Crystal; Symmetry; System; Method; Remark; Result
Er2NiSb2; R3m; -; r²SCAN; the crystal is unstable; exothermicity of the O2 uptake reaction 9.98 eV per molecule
RbSbTe2; C2/c; -; r²SCAN+rVV10; the crystal is unstable; exothermicity of the O2 uptake reaction 4.90 eV per molecule
NaTcO(AsO4); C2/c; species: O2; r²SCAN; -; "exothermicity of the O2 uptake reaction 2.07 eV per molecule; first-step O2 uptake by mass 8.7 %"
Li4MoO5; P-1; -; r²SCAN; -; "exothermicity of the O2 uptake reaction 0.00 eV per molecule; exothermicity of the CO2 uptake reaction 1.66 eV per molecule; first-step O2 uptake by mass 0.0 %; first-step CO2 uptake by mass 21.6 %"
MgNiGe; Pnma; -; r²SCAN; -; "exothermicity of the O2 uptake reaction 10.77 eV per molecule; first-step O2 uptake by mass 10.3 %"